In₅GaPAs₅ (space group Cm); r²SCAN (remark: doubtful: the gap is so narrow that the bands may be inverted); mean electron effective mass 0.02 m_e
Mg₃Ga₁₃ (space group Amm2); HSE06; density of states within about 0.4 eV of the Fermi level 0.327 states/eV per atom
VNi3 (space group Pmmn); MS1; calculated band gap 0.0 eV
(0 0 1)-oriented V₂W₅ surface (space group C2/m), t_film = 6.9 Å; PBEsol; surface energy 4.1 J/m2
β-BeO, gold-on-beryllium substitution, on 1 of 32 sublattice sites; MS0; net spin moment of the cell 0.999 μB; largest spin moment on one atom 0.470 μB
As₂SSe₂ (space group C2/m), iodine-on-selenium substitution (3-fold site), on 1 of 12 sublattice sites; r²SCAN+D3(BJ); lattice constant a 14.07 Å; lattice constant b 3.659 Å; lattice constant c 9.679 Å; mean distance from the doped site to its 3 nearest neighbours 3.145 Å; change in volume per atom 4.824 %
RhNiAuIn (space group F-43m), cadmium-on-gold substitution, on 1 of 8 sublattice sites; r²SCAN; substitution energy -0.3 eV
Sc₆HfZrO₂ (space group Cm); HSE06; density of states within about 0.4 eV of the Fermi level 0.715 states/eV per atom; energy of mixing from Sc3ZrO and Sc3HfO in the Cm structure -1.402 meV/atom
(11-20)-oriented Zr₂TiVC₄ surface (space group R3m), t_film = 6.3 Å; PET-MAD-S 1.6 (machine-learned potential); surface energy 3.2 J/m2
Nb₅Si₃ (space group I4/mcm), scandium-on-niobium substitution (site 3 of 3), with 5% scandium; HISS; density of states within about 0.4 eV of the Fermi level 0.253 states/eV per atom
Ba₂WO₅ (space group Pnma), copper-on-tungsten substitution, on 1 of 4 sublattice sites; r²SCAN+rVV10; net spin moment of the cell 1 μB; largest spin moment on one atom 0.607 μB
SnGe₆Si (space group Cm), neutral vacancy on the germanium sublattice (site 1 of 12), simulation box of 32 atoms; PBEsol; density of states within about 0.4 eV of the Fermi level 0.207 states/eV per atom
(0 1 0)-oriented MoAs₂ surface (space group C2/m), t_film = 4.9 Å; GAM; work function 4.5 eV
CaRh₂Al₂ (space group P4/nmm), neutral vacancy on the rhodium sublattice (5-fold site), pure-element reservoirs, 30-atom supercell; SCAN (remark: doubtful: it includes the strain energy of another functional's geometry); formation energy 2.5 eV
CoPt₂Al (space group P4/mmm); PBEsol+DMFT; largest lasting moment of a d shell in the paramagnet 1.677 μB; largest instantaneous moment of a d shell 1.895 μB
Cd₂Zn₃S₃Se₂ (space group Imm2); PBEsol; lattice constant a 3.969 Å; lattice constant b 3.988 Å; lattice constant c 28.48 Å